We ran ωB97X-D3(BJ) on the gas-phase reaction Rh(NH2)F5 + NH3 → Rh(NH2)2F4 + HF and found that its Rh-N distance (new bond in the first product) is 1.96 Å, its Rh-N Mayer bond order (new bond in the first product) is 0.74, its Hirshfeld charge on the Rh in the first product is 0.73 e, its H-F distance (new bond in the second product) is 0.93 Å and its H-F Mayer bond order (new bond in the second product) is 0.97.
We ran ωB97X-D3(BJ) on the gas-phase ligand exchange Rh(CH2CHCH2)3 + Al(N(CH3)2)3 → Rh(CH2CHCH2)2(N(CH3)2) + Al(CH2CHCH2)(N(CH3)2)2 and found that its Rh-N distance (new bond in the first product) is 1.98 Å, its Rh-N Mayer bond order (new bond in the first product) is 0.66, its Hirshfeld charge on the Rh in the first product is 0.40 e, its Al-C distance (new bond in the second product) is 1.96 Å, its Al-C Mayer bond order (new bond in the second product) is 1.14 and its Hirshfeld charge on the Al in the second product is 0.56 e.